Computed values

InMe3 adsorbed on hydroxylated tetragonal SrTiO3(001), SrO-ended, with 3.3 OH that bridge two Sr and 3.3 lattice OH per nm², coverage 0.83 per nm², intact; rev-vdW-DF2//r2SCAN+rVV10 (remark: not checked against measurements; the real surface's reconstruction is left out; the surface is metastable, as it has a lower form; a bond of the surface opens); adsorption energy, defined as E(adsorbate/surface) − E(surface) − E(free adsorbate) -1.36 eV
first transition state of H3PO4-mediated Si-N bond cleavage in Si(NH2)3-NH2 (silicon nitride cluster) with H3O⁺ present, in water, 3 further explicit waters, etchant at 1 mol/L, its parts already together, associative path; at this point: Si-O forms; B3LYP-D4/C-PCM; imaginary frequency (absolute value) 110 cm-1; length of the forming Si–O bond 2.991 angstrom; bond angle between the attacking and departing groups 70 °